Calculated properties

Ba2ZrRuO6 (Fm-3m), (001) in-plane biaxial strain of -1% | PBE | density 6.723 g/cm³ | average distance from each atom to its closest neighbor 2.195 Å | minimum first-shell coordination distance d_min of Ru 2.003 Å | distance from ruthenium to the furthest atom in its first coordination sphere 2.033 Å | relative change in the (001) interplanar spacing 0.595 %
PbZrO3 (I4/m) | PBE | density 6.441 g/cm³ | average distance from each atom to its closest neighbor 2.032 Å | cell parameter a 13.39 Å | c 3.984 Å | minimum Pb–neighbor distance d_min 2.235 Å; vs measured: PbZrO3 (Pbam): density = 8.3 g/cm³
HfTa3Si4 (Pmm2) | PBE | density 10.49 g/cm³ | average distance from each atom to its closest neighbor 2.662 Å | cell parameter a 3.406 Å | unit cell dimension b 7.917 Å | c 4.894 Å | ⟨d_NN⟩ (Hf site, 10-fold coordination) 2.829 Å
tetragonal BaTiO3 (P4mm) | PBEsol | density 6.099 g/cm³ | average distance from each atom to its closest neighbor 2.083 Å | cell parameter a 3.957 Å | c 4.054 Å | ⟨d_NN⟩ (Ba site, 8-fold coordination) 2.789 Å; vs measured: density = 5.9 g/cm³, a = 3.994, c = 4.022 Å (tetragonal, polycrystal, X-ray diffraction)
KAlZr2O6 (P4/mmm) | PBEsol | density 4.293 g/cm³ | average distance from each atom to its closest neighbor 2.164 Å | cell parameter a 4.056 Å | c 8.102 Å | ⟨d_NN⟩ (Al site, 12-fold coordination) 2.667 Å
Al2CO (P-6m2) | PBE | density 3.175 g/cm³ | average distance from each atom to its closest neighbor 2.007 Å | cell parameter a 3.475 Å | c 4.098 Å | ⟨d_NN⟩ (Al site, 4-fold coordination) 2.017 Å; vs measured: Al2CO (wurtzite, P63mc): density = 3.09 g/cm³ (X-ray density)
YSc3As4 (R-3m) | PBEsol | density 5.218 g/cm³ | average distance from each atom to its closest neighbor 2.736 Å | cell parameter a 3.894 Å | c 38.06 Å | ⟨d_NN⟩ (As site, 6-fold coordination) 2.752 Å
HfW (Pm-3m), (110) in-plane biaxial strain of +1.6% | PBEsol | density 16.59 g/cm³ | average distance from each atom to its closest neighbor 2.836 Å | minimum first-shell coordination distance d_min of Hf 2.836 Å | distance from hafnium to the furthest atom in its first coordination sphere 2.899 Å | relative change in the (110) interplanar spacing -1.731 %